First-principles data

| Crystal | Space group | Case | Method | Ionization potential (IP) [eV] |
|---|---|---|---|---|
| α-quartz GeO2 | P3121 | (0001) surface | r²SCAN+rVV10 | 8.69 |
| YLaTe3 | Fddd | (100) surface | r²SCAN+rVV10 | 5.05 |
| CdSb2O6 | P-31m | (0001) surface | r²SCAN+rVV10 | 7.37 |
| alpha-GaGeTe | - | (0001) surface | r²SCAN+rVV10 | 5.20 |
| MgLiAs | F-43m | (110) surface | r²SCAN+rVV10 | 4.76 |
| RbSiN2H | Cmce | (010) surface | r²SCAN+rVV10 | 2.27 |
| RuBa2 | Fm-3m | (111) surface | r²SCAN+rVV10 | 2.28 |
| YbGeTe2 | Fd-3m | (100) surface | r²SCAN+rVV10 | 3.32 |